Computed values

| formula | case | functional | remark | ⁴⁷Ti isotropic hyperfine coupling constant [MHz] | titanium-47 axial hyperfine parameter b, defined by A∥ = a + 2b [MHz] |
|---|---|---|---|---|---|
| anatase (titanium(IV) oxide) | point defect N_O, charge 0, spin 1/2, about C2v symmetry, nucleus: Ti with 5 O at 1.92 to 2.00 Å and 1 N at 1.98 Å, 1.98 Å from the atom with the most spin, mean of 2 alike | r²SCAN on HSE06 geometries | this charge is never the stable one; in a test radical the isotropic part was over 25% off the all-electron value | 6.50 | 0.20 |